Formula	Space group	System	Functional	Result
selenospinel Rh2CuSe4	-	-	DFT-r2SCAN	density of electronic states g(E) within roughly 0.4 eV on either side of the Fermi level 0.448 states/eV per atom
YSc2GaN4	P4/mmm	+0.75% biaxial strain in the (001) plane	DFT-PBE	lattice parameter a 3.317 Å; cell parameter along the c axis 8.912 Å; volumetric mass density 5.159 g/cm3; average distance from each atom to its closest neighbor 2.139 Å; shortest Sc–neighbor distance in the first coordination shell 2.075 Å; maximum first-shell bond length around scandium 2.381 Å